Relaxed structures from a DFT study of SiH3N(CH3)2 adsorbed on Si-terminated tetragonal MoSi2(112) precovered with 3.6 (Cp) per nm²

They can include metastable forms and reference structures, such as a clean host or a free molecule. Learned potentials proposed many of the starting structures, and made any amorphous part.

A slab (C30H30Mo32Si80), relaxed in rev-vdW-DF2 with the first 64 atoms held:
172
Lattice="12.8556 0 0 -0.0108 12.8556 0 0 0 30" pbc="T T F"
Si 0.033 0.033 6
Si 6.461 0.033 6
Si 3.244 3.247 6
Si 9.672 3.247 6
Si 0.028 6.461 6
Si 6.456 6.461 6
Si 3.239 9.675 6
Si 9.667 9.675 6
Si 4.03 0.817 6.673
Si 10.458 0.817 6.673
Si 0.814 4.031 6.673
Si 7.242 4.031 6.673
Si 4.025 7.245 6.673
Si 10.453 7.245 6.673
Si 0.808 10.459 6.673
Si 7.236 10.459 6.673
Mo 1.63 1.631 7.321
Mo 8.058 1.631 7.321
Mo 4.841 4.845 7.321
Mo 11.269 4.845 7.321
Mo 1.624 8.059 7.321
Mo 8.052 8.059 7.321
Mo 4.836 11.273 7.321
Mo 11.263 11.273 7.321
Si 5.657 2.445 7.968
Si 12.085 2.445 7.968
Si 2.44 5.659 7.968
Si 8.868 5.659 7.968
Si 5.652 8.873 7.968
Si 12.079 8.873 7.968
Si 2.435 12.087 7.968
Si 8.863 12.087 7.968
Si 0.015 0.015 8.641
Si 6.443 0.015 8.641
Si 3.226 3.229 8.641
Si 9.654 3.229 8.641
Si 0.01 6.443 8.641
Si 6.438 6.443 8.641
Si 3.221 9.657 8.641
Si 9.649 9.657 8.641
Mo 4.042 0.829 9.289
Mo 10.47 0.829 9.289
Mo 0.826 4.043 9.289
Mo 7.253 4.043 9.289
Mo 4.037 7.257 9.289
Mo 10.465 7.257 9.289
Mo 0.82 10.471 9.289
Mo 7.248 10.471 9.289
Si 1.642 1.643 9.937
Si 8.069 1.643 9.937
Si 4.853 4.857 9.937
Si 11.281 4.857 9.937
Si 1.636 8.071 9.937
Si 8.064 8.071 9.937
Si 4.847 11.285 9.937
Si 11.275 11.285 9.937
Si 5.639 2.427 10.609
Si 12.066 2.427 10.609
Si 2.422 5.641 10.609
Si 8.85 5.641 10.609
Si 5.633 8.855 10.609
Si 12.061 8.855 10.609
Si 2.417 12.069 10.609
Si 8.845 12.069 10.609
Mo 0.014 0.024 11.242
Mo 3.226 3.227 11.245
Mo 0.009 6.451 11.242
Mo 3.22 9.655 11.244
Mo 6.44 0.015 11.262
Mo 9.661 3.228 11.268
Mo 6.435 6.443 11.261
Mo 9.655 9.655 11.268
Si 0.803 4.025 11.837
Si 0.798 10.452 11.836
Si 4.028 0.812 11.861
Si 10.456 0.814 11.865
Si 7.235 4.032 11.871
Si 4.024 7.239 11.86
Si 10.45 7.242 11.865
Si 7.23 10.46 11.87
Si 1.647 1.62 12.736
Si 1.641 8.048 12.734
Si 8.052 1.631 12.752
Si 4.846 4.847 12.766
Si 11.265 4.86 12.76
Si 8.047 8.059 12.754
Si 4.84 11.274 12.764
Si 11.259 11.288 12.759
Mo 5.631 2.419 13.134
Mo 2.402 5.617 13.133
Mo 8.84 5.641 13.144
Mo 5.625 8.847 13.133
Mo 2.396 12.044 13.132
Mo 8.834 12.068 13.144
Mo 12.053 2.41 13.171
Mo 12.048 8.837 13.171
Si 0.027 0.041 13.846
Si 3.276 3.224 13.832
Si 0.023 6.466 13.845
Si 3.268 9.654 13.827
Si 6.46 0.041 13.862
Si 9.659 3.249 13.865
Si 6.453 6.47 13.862
Si 9.654 9.676 13.865
Si 0.815 3.98 14.283
Si 0.801 10.414 14.282
Si 3.989 0.764 14.456
Si 10.426 0.762 14.479
Si 7.215 3.99 14.469
Si 3.968 7.211 14.454
Si 10.429 7.183 14.48
Si 7.208 10.418 14.468
H 2.45 1.063 16.235
H 2.408 7.425 16.225
C 10.685 0.703 16.44
C 3.506 0.752 16.356
C 7.032 4.036 16.409
H 11.256 4.923 16.427
C 10.695 7.127 16.441
C 3.484 7.203 16.352
C 7.021 10.453 16.407
H 11.239 11.357 16.428
H 5.938 4.164 16.483
H 5.925 10.553 16.483
H 3.185 11.356 16.539
H 3.361 4.937 16.591
C 11.563 5.945 16.64
C 11.544 12.379 16.641
H 7.182 1.791 16.72
H 7.217 8.21 16.703
H 9.653 0.635 16.809
H 9.665 7.061 16.816
C 11.503 1.843 16.893
H 11.153 2.872 16.909
H 7.634 6.162 16.922
C 11.516 8.265 16.893
H 11.169 9.294 16.909
C 3.66 12.25 16.942
H 7.581 12.587 16.934
C 7.558 2.775 16.99
C 3.763 5.878 16.968
C 7.574 9.199 16.978
H 4.39 2.707 17.113
C 7.799 5.1 17.092
C 12.784 6.369 17.102
H 4.205 9.242 17.057
C 7.767 11.528 17.097
C 12.764 12.806 17.102
C 4.302 1.63 17.242
C 4.208 8.165 17.213
C 12.739 1.388 17.261
H 0.789 5.735 17.316
C 12.751 7.807 17.26
H 0.77 12.174 17.318
H 0.713 2.001 17.615
H 0.726 8.419 17.614
C 8.535 3.082 17.889
C 8.547 9.52 17.879
C 8.686 4.526 17.953
C 4.59 6.06 18.037
C 8.667 10.966 17.952
C 4.491 12.338 18.018
C 4.897 0.867 18.202
C 4.868 7.477 18.187
H 9.119 2.373 18.475
H 9.145 8.819 18.459
H 9.402 5.049 18.586
H 4.824 11.509 18.644
H 9.374 11.499 18.588
H 4.997 5.277 18.677
H 5.572 1.227 18.978
H 5.514 7.909 18.951
